Simulation summary

crystal, space group, functional, remark, formation energy [eV/atom]
tetragonal Mn₂FeNi₉, P4/mmm, DFT (PBEsol), doubtful: it includes the strain energy of another functional's geometry, -0.1
monoclinic SnGe₄Si₇, Cm, PET-MAD-S 1.6 (machine-learned potential), -, 0.0
cubic VFeP, F4̄3m, SCAN, -, -0.7
monoclinic InBNBi, Cm, rev-vdW-DF2, doubtful: it includes the strain energy of another functional's geometry, 0.4
trigonal WMoSe₂Te₂, P3m1, r2SCAN meta-GGA, doubtful: it includes the strain energy of another functional's geometry, -0.4
tetragonal GeSb₂S₂Te₂, I4̄m2, r2SCAN meta-GGA, -, 0.0
hexagonal Hf₃Co₃Ge₂Si, P6̄, MACE-MPA-0 (machine-learned potential), -, -0.7
Y2GeSiO7, Cm, DFT (PBE), -, -2.9
tetragonal Ni₉Al₃C, P4/mmm, DFT (PBE), -, -0.4
monoclinic InGaPAs, Cm, PET-MAD-S 1.6 (machine-learned potential), -, -0.4
orthorhombic Cr₄Hf₂Si₅, Ibam, DFT (PBE), -, -0.5
orthorhombic MgZn₅Se₆, Pmm2, DFT (PBE), doubtful: the cell isn't fully relaxed, -0.8